Ni3Fe3CoMn (space group P-4m2) | SevenNet-l3i5 (machine-learned potential) (remark: not the ground state) | lowest zone-center optical phonon frequency (negative if imaginary): 69.25 cm⁻¹
2H-carborundum (space group P6_3mc), sheared by +3.38% between the [0001] and [1-100] axes | GFN1-xTB (tight binding) | computed electronic band gap: 2.7 eV; vs observed: unstrained SiC (2H, P63mc): band gap 3.3 eV (298 K, indirect, approximate)
MoCrO6 (space group P4/mmm) | PBE | atomic volume: 13 Å³/atom
Cu2SSe (space group P3m1), uniaxially strained by +1.5% along [0001], zero transverse strain | PBEsol+SOC | computed electronic band gap: 0.0 eV
chromium mononitride (CrN) (space group I4/mmm), sheared by +0.75% between the [110] and [001] axes | r²SCAN | computed electronic band gap: 0.0 eV
polar orthorhombic zirconium oxide, uniaxially strained by -0.8% along [001] | rigid-ion Morse (force field) | E_strain: 0.991 meV per atom | uniaxial stress (tension positive): -3.466 GPa
Co2PBr (space group P-6m2), -1.5% biaxial strain in the (0001) plane, other dimensions held | MACE-MPA-0 (machine-learned potential) | E_strain: 3.383 meV per atom | average in-plane stress (σxx + σyy)/2 (tensile > 0): -2.385 GPa
Ti2CaSr2O7 (space group I4mm), +1.5% biaxial strain parallel to (100) | PET-MAD-S 1.6 (machine-learned potential) | E_strain: 5.458 meV per atom | average in-plane stress (σxx + σyy)/2 (tensile > 0): 4.492 GPa
MoW3O12 (space group Amm2), uniaxially strained by -1% along [100] | PET-MAD-S 1.6 (machine-learned potential) | atomic volume: 14 Å³/atom
InAlN2 (space group P3m1), +1.5% uniaxial strain along [0001] | MACE-MPA-0 (machine-learned potential) | E_strain: 2.759 meV per atom | uniaxial stress (tension positive): 4.485 GPa
PtAgSnSb (space group Pmn21), on the lattice of CoAgSnSb | LDA | density of electronic states g(E) within roughly 0.2 eV on either side of the Fermi level: 0.447 states/eV per atom
L12 Au3Pd | PBE (remark: doubtful) | mean Fermi velocity ⟨vF⟩: 8.430 10⁵ m/s
Ni3Fe4 (space group Immm) | MEAM (force field) (remark: without LO-TO splitting) | maximum zone-center phonon frequency (no LO-TO splitting): 281 cm⁻¹
SnMgS2, ultrathin sheet, uniaxial ε = +4% along the shortest lattice translation | r²SCAN | mean distance to the closest neighbouring atom: 2.466 Å | thickness between the outermost atoms: 4.664 Å | shortest Mg–neighbor distance in the first coordination shell: 2.326 Å | first-shell Mg bond distance (max.): 2.332 Å | transverse in-plane strain ε_trans: -2.670 %
AlIn3 (space group P4/mmm) | PBEsol | ρ: 6.600 g/cc | mean distance to the closest neighbouring atom: 3.116 Å | cell length a: 3.273 Å | c lattice constant: 8.721 Å | average distance from the Al site to its 12 nearest neighbors: 3.133 Å
BaSrHfTiO6 (space group P4/nmm), -0.75% biaxial strain in the (001) plane | PBE (remark: doubtful) | average electron effective mass: 0.69 m_0
Ga2CuAgSe4 (space group I-4) | PBE | atomic volume: 24 Å³/atom
PtSTe, ultrathin sheet | HSE06 | computed electronic band gap: 0.0 eV
Mo3Fe3Sn2 (space group Amm2), -1.2% uniaxial strain along [001] | PBE | computed electronic band gap: 0.0 eV
Sr2AlTaO6 (space group C2/m), -1.5% uniaxial strain along [010] | HSEsol | computed Eg (direct): 5.078 eV
Zn2Mg2S3Se (space group P3m1) | PBEsol | E_f: -1.1 eV atom⁻¹
Mo2BiTlO6 (space group Pmm2), +3% biaxial strain parallel to (100) | r2SCAN+rVV10 | density of electronic states g(E) within roughly 0.2 eV on either side of the Fermi level: 0.290 states/eV per atom | average in-plane stress (σxx + σyy)/2 (tensile > 0): 8.787 GPa
Ba2ZrTiO6 (space group Fm-3m), +1.5% uniaxial strain along [110], other dimensions held | rigid-ion Morse (force field) | E_strain: 2.771 meV per atom | uniaxial stress (tension positive): 4.248 GPa
beta-GaCo, uniaxially strained by -2.4% along [110] | WC | density of electronic states g(E) within roughly 0.2 eV on either side of the Fermi level: 0.581 states/eV per atom | mean Fermi velocity ⟨vF⟩: 2.963 10⁵ m/s
Sc5InN6 (space group P2/m), +2% uniaxial strain along [010] | PBEsol0 | computed electronic band gap: 2.2 eV
cubic perovskite CaNbO3 (space group Pm-3m) | LDA | VRH Poisson's ratio: 0.348 | longitudinal wave velocity of the polycrystalline aggregate: 7.863 km s⁻¹ | isotropic aggregate VS: 3.799 km s⁻¹ | Debye temperature ΘD from the average sound velocity: 549.5 K
MoWO6 (space group Pmm2) | PBE+rVV10L+U (remark: doubtful) | directional harmonic mean hole mass ⟨1/mh*⟩⁻¹: 1.652 m_0
scandium orthoniobate (ScNbO4) (space group Cmmm) | PBEsol | E_f: -3.1 eV atom⁻¹
Zr2Ti2Hf3Si5 (space group C2) | SCAN (remark: doubtful: it includes the strain energy of another functional's geometry) | E_f: -0.4 eV atom⁻¹
Co2NdSi3 (space group I4/mmm) | PBE | E_f: -0.6 eV atom⁻¹
CaF2-type cobalt disilicide | PET-OMat-S (machine-learned potential) (remark: without LO-TO splitting) | maximum zone-center phonon frequency (no LO-TO splitting): 342 cm⁻¹
ZnMgO2 (space group P4/mmm) | r²SCAN | computed electronic band gap: 2.3 eV; vs observed: Mg0.5Zn0.5O (alloy): band gap 4.5 eV (film, metastable solid solution)